Simulation summary

Ca3Mn2Si4O14 (space group C2/c) by HSE06 => computed direct band gap 3.79 eV
YNbIr2Sb2 (space group Pmn21) by GW (G0W0 from r²SCAN) => computed direct band gap 1.43 eV, Z factor at the valence band edge 0.77, quasiparticle renormalization factor Z at the CBM 0.75, computed band gap with SOC 0.83 eV, computed lowest direct bandgap including spin-orbit interaction 1.35 eV
TiFeRuGe (space group F-43m) by HSE06 => computed direct band gap 1.49 eV, computed band gap with SOC 1.34 eV
Hf2WO4(PO4)2 (space group Pbcn) by HSE06 => computed direct band gap 5.45 eV, computed band gap with SOC 5.43 eV, computed lowest direct bandgap including spin-orbit interaction 5.43 eV